Simulation summary

vdW-DF3-opt2 run on Sc3AsTe2 (R-3m) finished: lowest optical vibration at Γ = 100 cm⁻¹, highest vibration at Γ, without the longitudinal shift = 256 cm⁻¹
r2SCAN+U run on Ra2Mn(OH)6 (P21/c) finished: lowest optical vibration at Γ = 47 cm⁻¹
r2SCAN+rVV10 run on behierite (TaBO4) finished: lowest optical vibration at Γ = 155 cm⁻¹, highest vibration at Γ, with the longitudinal shift = 1172 cm⁻¹
r2SCAN+rVV10 run on Pd6SnBi2 (Pnma) finished: lowest optical vibration at Γ = -13 cm⁻¹, highest vibration at Γ, without the longitudinal shift = 195 cm⁻¹